Computed values

formula  theory  Sn-F distance to the leaving ligand in the reactant [Å]  total Wiberg-Mayer bond order to the leaving ligand  relaxed force constant of the bond that breaks [N/m]  Bader charge on the leaving ligand in the reactant [e]  electronic dissociation energy to unrelaxed fragments [kJ/mol]
the gas-phase reaction SnMeF3 → SnMeF2 + F  PBE0-D3(BJ)  1.900  0.62  399  -0.72  484